Calculations on ordered Mg0.5Hg0.5SnP2 in I-4 with HISS+SOC yield a volume of 24.6 Å³ per atom. With HSEsol, we obtain for N2NbV in Pmm2 (1/1 SL) a calculated band gap of 0.00 eV. With GFN1-xTB (tight binding), we obtain for Al3As5BGa in R3m (remark: without LO-TO splitting) a highest zone-center phonon of 593 cm⁻¹. Calculations on GaKTe2 in I-42d with PBEsol yield a volume of 35.2 Å³ per atom. Calculations on tin disulfide in Fd-3m with LAK yield a volume of 24.1 Å³ per atom. Calculations on ordered CdCl1.5Br0.5 in Pmm2 with LDA yield a formation energy of -1.17 eV per atom. Calculations on Se4SnTi in P222_1 (cell parameters taken from TiSnS4) with HSE06 yield a calculated smallest direct gap of 1.868 eV. With HISS+SOC, we obtain for CuPt2W in Pmmm a volume of 14.2 Å³ per atom. With HISS, we obtain for VTiSiC3 in P3m1 (+3.6% shear strain between [11-20] and [1-100]) a calculated band gap of 0.00 eV. Calculations on ordered In0.25Al0.75As0.5Sb0.5 in R3m ((0001) plane strained biaxially by -3%) with HSE06 yield a volume of 26.3 Å³ per atom. Calculations on Al6As5Sb in C222 with PET-OMAD-S+D3(BJ) (machine-learned potential) yield an elastic Debye temperature of 346.7 K. Calculations on monoclinic Y2O3 in C2/m with SevenNet-0+D3(BJ) (machine-learned potential) yield a lowest optical phonon at the zone centre (negative if imaginary) of 87.69 cm⁻¹. With r²SCAN, we obtain for Cu3In in I4/mmm a formation energy of 0.01 eV per atom. Calculations on InNiScZn in F-43m with HSE06 yield a formation energy of -0.41 eV per atom. Calculations on Ni2Ge in P63/mmc (+0.5% biaxial strain in the (11-20) plane) with r²SCAN (remark: without LO-TO splitting) yield a highest zone-center phonon of 298 cm⁻¹. When unstrained Ga2O3 (C2/m) is measured, the band gap is 4.8 eV. With HSE06, we obtain for β-gallium oxide in C2/m ((001) plane strained biaxially by +1%) a calculated band gap of 4.06 eV.